DFT results

compound & case & theory & remark & result \\
\hline
amorphous InGaZnO4 (cooled at 270 K/ps) & In atom (bonded to 5 O; to 6 O without the defect; 2.55 Å from the defect) at an O vacancy (charge +2; the missing O was bonded to 2 In and 1 Ga; nearest metals In at 2.6 Å, In at 2.6 Å, Zn at 2.8 Å, In at 2.9 Å and Ga at 3.1 Å) & LAK on r2SCAN geometries & such values missed their lab check, which had only other elements; a learned potential made the glass & ¹¹⁵In quadrupolar coupling constant C_Q 271 MHz \\
In2O3 in the amorphous state & In atom (with a share of the trapped electrons; neighbours O at 2.15, 2.23, 2.24, 2.36 and 2.36 Å; nearest metal In at 2.85 Å; 3.03 Å from the defect) at interstitial H (charge -1; as a hydroxyl; nearest metals In at 2.2 Å, In at 2.4 Å, In at 2.5 Å, In at 3.0 Å and In at 3.4 Å) & DFT-r2SCAN & such values missed their lab check, which had only other elements; a learned potential made the glass; it may ionize in a larger cell; metals trap two of the electrons, and in HSE06 such forms are almost never as stable as charge +1 & ¹¹⁵In quadrupolar coupling constant C_Q -63 MHz; asymmetry parameter of the nuclear quadrupole interaction 0.84 \\
a-InGaO (In:Ga = 1:1) & In atom (neighbours O at 2.05, 2.10, 2.17, 2.17 and 2.26 Å; nearest metal Ga at 3.27 Å; 2.71 Å from the defect) at interstitial H (charge +1; as a hydroxyl; nearest metals In at 2.7 Å, In at 2.7 Å, In at 2.9 Å, Ga at 2.9 Å and In at 3.0 Å) & DFT-r2SCAN & such values missed their lab check, which had only other elements; a learned potential made the glass & ¹¹⁵In quadrupolar coupling constant C_Q 206 MHz; asymmetry parameter of the nuclear quadrupole interaction 0.87 \\
a-InGaZnO (In:Ga:Zn = 2:1:1) & In atom (bonded to 5 O and 1 H; to 5 O without the defect; 1.78 Å from the defect) at an O vacancy holding one H (charge -1; as H on metal; the missing O was bonded to 1 In, 1 Ga and 2 Zn; nearest metals In at 1.8 Å, Zn at 2.0 Å, Zn at 2.3 Å, Ga at 2.7 Å and Ga at 3.5 Å) & DFT-r2SCAN & such values missed their lab check, which had only other elements; a learned potential made the glass; it may ionize in a larger cell; metals trap two of the electrons, and in HSE06 such forms are almost never as stable as charge +1 & ¹¹⁵In quadrupolar coupling constant C_Q -305 MHz; asymmetry parameter of the nuclear quadrupole interaction 0.25 \\